Simulation summary

With DFT-HSE06, we obtain for a dangling bond of C3≡Si• type near the SiO2/4H-SiC(1-100) interface (0.2 Å into the 4H-SiC from interface 1, total charge 0, reaction: Si• + H2O → Si-OH + H) (remark: one path at one site in one model; not checked against measurements) a forward barrier of 1.25 eV.
With HISS, we obtain for a regular O atom near the interface of HfO2 on Si(001) (0.1 Å into the amorphous HfO2 from interface 2, the lower (001) face of Si against HfO2, total charge +1, reaction: H in a bond of the channel → H on the interface's O) (remark: one path at one site in one model; an end point may not be fully relaxed; more than one step, with one saddle converged; not checked against measurements) a forward barrier of 1.61 eV.
Calculations on a Si dangling bond (backed by three O) near the interface of SiO2 on Si0.75Ge0.25(110) strained to Si (4.3 Å into the amorphous SiO2 from interface 2, total charge 0, reaction: Si-Cl + H2O → Si-OH + HCl) with r2SCAN+rVV10 (remark: one path at one site in one model; an end point may not be fully relaxed; not checked against measurements) yield a forward barrier of 0.99 eV, a reverse barrier of 0.52 eV and a reaction energy (final less initial state) of 0.47 eV.
Calculations on the SiO2/Si(001) interface with a Si dangling bond backed by two Si and one O (model 3) (0.7 Å into the Si from interface 2, total charge 0, reaction: Si-H + HF → Si-F + H2) with r2SCAN+rVV10 (remark: one path at one site in one model; an end point may not be fully relaxed; not checked against measurements) yield a forward barrier of 1.22 eV.